Ge2 Ni1 Pd3 Si2 (Pm, no. 6) was studied in PBEsol, where its shortest distance from Pd to its first shell of neighbours equals 2.350 Å and its longest distance from Pd to its first shell of neighbours equals 2.908 Å.
Within PBE, palladium platinum cobalt oxide (PdPtCo₂O₄) (P2/m, no. 10) is found to have a shortest distance from Pd to its first shell of neighbours of 2.019 Å and a longest distance from Pd to its first shell of neighbours of 2.019 Å.
palladium nickel silicide (PdNiSi₂) (P2₁/m, no. 11) was studied in PBE, where its shortest distance from Pd to its first shell of neighbours equals 2.450 Å and its longest distance from Pd to its first shell of neighbours equals 2.875 Å.
Ge1 Pd2 Pt2 Si1 (Cm, no. 8) was studied in r2SCAN, where its shortest distance from Pd to its first shell of neighbours equals 2.424 Å and its longest distance from Pd to its first shell of neighbours equals 3.120 Å.
Within PBEsol, platinum nickel palladium silicide (Pt₄Ni₄Pd₃Si₅) (Pm, no. 6) is found to have a shortest distance from Pd to its first shell of neighbours of 2.381 Å and a longest distance from Pd to its first shell of neighbours of 2.982 Å.
palladium nickel silicide (PdNi₃Si₄) (Pm, no. 6) was studied in PBEsol, where its shortest distance from Pd to its first shell of neighbours equals 2.359 Å and its longest distance from Pd to its first shell of neighbours equals 2.737 Å.
ZrPdS4 (P2/m) was studied in rVV10, where its shortest distance from Pd to its first shell of neighbours equals 2.464 Å and its longest distance from Pd to its first shell of neighbours equals 2.492 Å.
Within PBE, cobalt palladium nickel germanide (CoPd₂NiGe₄) (Pm, no. 6) is found to have a shortest distance from Pd to its first shell of neighbours of 2.468 Å and a longest distance from Pd to its first shell of neighbours of 2.928 Å.
Within PBEsol, Pd₂Ag₇Cu₃Sn₄ intermetallic (Pm, no. 6) is found to have a shortest distance from Pd to its first shell of neighbours of 2.733 Å and a longest distance from Pd to its first shell of neighbours of 3.140 Å.
Within PBEsol, Pd1 Pt1 S2 Se2 (P2₁/c, no. 14) is found to have a shortest distance from Pd to its first shell of neighbours of 2.329 Å and a longest distance from Pd to its first shell of neighbours of 2.426 Å.
platinum palladium nickel silicide (Pt₂PdNiSi₄) (Pm, no. 6) was studied in PBEsol, where its shortest distance from Pd to its first shell of neighbours equals 2.406 Å and its longest distance from Pd to its first shell of neighbours equals 2.865 Å.
Ge1 Pd2 Si1 (P2₁, no. 4) was studied in PBEsol, where its shortest distance from Pd to its first shell of neighbours equals 2.428 Å and its longest distance from Pd to its first shell of neighbours equals 3.146 Å.